Simulation summary

## Ba4Zr3TiO12 in I4mm, Ti and Zr on each other's sites, charge: 0
r²SCAN results
E_f (close antisite pair): -0.21 eV

## delafossite CuGaO2 in R-3m, Cu and Ga on each other's sites, charge: 0
r²SCAN results
E_f (close antisite pair): 2.96 eV

## orthorhombic La2BaO4 in No. 62, Ba and La on each other's sites, charge: 0
r²SCAN results
E_f (close antisite pair): 1.07 eV

## Cu2Au6Al in Fmmm, Al and Cu on each other's sites, charge: 0
r²SCAN results
E_f (close antisite pair): 0.07 eV

## orthorhombic diruthenium trisilicide (Ru2Si3) in No. 60, Ru and Si on each other's sites, charge: 0
r²SCAN results
E_f (close antisite pair): 3.98 eV

## orthorhombic InCuSeS in No. 24, Cu and In on each other's sites, charge: 0
r²SCAN results
E_f (close antisite pair): 0.87 eV

## rhombohedral ordered Ba2AsBr0.75Cl0.25 in No. 166, As and Ba on each other's sites, charge: 0
r2SCAN+rVV10 results
remark: ends as another defect, in which an exchanged atom lies far from the site that it was given
E_f (close antisite pair): 8.08 eV

## BaAgF6 in P-1, Ag and Ba on each other's sites, charge: 0
r²SCAN results
remark: ends as another defect, in which an exchanged atom lies far from the site that it was given
E_f (close antisite pair): 3.42 eV

## γ-Ni31Si12, Ni and Si on each other's sites, charge: 0
r²SCAN results
E_f (close antisite pair): 1.50 eV

## orthorhombic BIBO, B and Bi on each other's sites, charge: 0
r²SCAN results
remark: ends as another defect, in which an exchanged atom lies far from the site that it was given
E_f (close antisite pair): 7.08 eV

## orthorhombic InCu3O6 in No. 65, Cu and In on each other's sites, charge: 0
r²SCAN results
E_f (close antisite pair): 0.82 eV

## tetragonal NiAg2Ba2O2Se2 in No. 139, Ag and Ni on each other's sites, charge: 0
r²SCAN results
E_f (close antisite pair): 0.94 eV